BaCdSbF (space group P4/nmm) / r²SCAN+rVV10 / hole effective mass in the ab plane 0.31 m₀